Computed values

## W3MoS8 in P-6m2, Ta substituting for W (site 1 of 2), 11.1% Ta
r2SCAN+D3(BJ) results
remark: doubtful
net spin moment of the cell: 0.209 μB
largest spin moment on one atom: 0.045 μB

## MgNi₂O₄ in I4₁/a, Ga-on-Mg substitution (GaMg), substitution level 1/4
mBJ results
net spin moment of the cell: 8.999 μB
largest spin moment on one atom: 1.264 μB

## InGa₂Al₃Te₆, Zn-on-Ga substitution (ZnGa) in a sheet, substitution level 1/6
GGA-PBE results
remark: doubtful
net spin moment of the cell: 0.500 μB
largest spin moment on one atom: 0.046 μB

## MgZnO2 in Cm, neutral Zn vacancy (site 1 of 4), 32-atom cell
r2SCAN+D3(BJ)-ATM results
net spin moment of the cell: 2 μB
largest spin moment on one atom: 0.495 μB

## MgZnSe₂ in P6₃mc, Sb-on-Mg substitution (SbMg), x_Sb = 25%
GGA-PBEsol results
remark: doubtful
net spin moment of the cell: 0.469 μB
largest spin moment on one atom: 0.088 μB

## SnS₂ in I4₁/amd, P-on-S substitution (PS), substitution level 1/16
r²SCAN results
net spin moment of the cell: 1 μB
largest spin moment on one atom: 0.318 μB

## ZrGe₃Si₂N₈ in Imm2, Ga-on-Ge substitution (GaGe) (6-fold site), substitution level 1/6
GGA-PBEsol results
remark: doubtful: the moment doesn't fit the electron count, so bands are partly filled on this k-mesh
net spin moment of the cell: 0.834 μB
largest spin moment on one atom: 0.063 μB

## Na₂Li₂TeSe in R3m, neutral Na vacancy (VNa) (next to 6 Li, 3 Se and 1 Te), 24 atoms/cell
GGA-PBEsol results
remark: doubtful: the moment doesn't fit the electron count, so bands are partly filled on this k-mesh
net spin moment of the cell: 0.546 μB
largest spin moment on one atom: 0.093 μB

## InGaO₃ in R32, W-on-In substitution (WIn), substitution level 1/8
GGA-PBEsol results
remark: doubtful: the moment doesn't fit the electron count, so bands are partly filled on this k-mesh
net spin moment of the cell: 2.481 μB
largest spin moment on one atom: 1.617 μB

## Sn₂Se₃S, vanadium-on-Sn substitution (next to 6 Se) in a sheet, substitution level 1/12
GGA-PBE results
remark: doubtful
net spin moment of the cell: 1 μB

## Cu2ZnSnSe4 in I-42m, I substituting for Se, 1 in 20
r²SCAN results
remark: doubtful
net spin moment of the cell: 0.250 μB
largest spin moment on one atom: 0.032 μB

## Na₂GeO₃ in Cmc2₁, B-on-Ge substitution (BGe), substitution level 1/6
DFT-LDA results
net spin moment of the cell: 1 μB
largest spin moment on one atom: 0.468 μB

## ScAl₃O₆ in R3, N-on-O substitution (NO) (site 2 of 2), x_N = 16.7%
revTPSS results
net spin moment of the cell: 1 μB
largest spin moment on one atom: 0.521 μB

## Al2PAs in P-4m2, neutral As vacancy, 32-atom cell
GGA-PBE results
net spin moment of the cell: 0.926 μB
largest spin moment on one atom: 0.040 μB

## AlB₅N₆ in R3, neutral B vacancy (VB) (site 1 of 3), 48 atoms/cell
GGA-PBE results
net spin moment of the cell: 1.032 μB
largest spin moment on one atom: 0.332 μB

## AuCu2I3 in P3m1, neutral I vacancy (site 3 of 6), 36-atom cell
GGA-PBEsol results
remark: doubtful: the moment doesn't fit the electron count, so bands are partly filled on this k-mesh
net spin moment of the cell: 0.506 μB
largest spin moment on one atom: 0.030 μB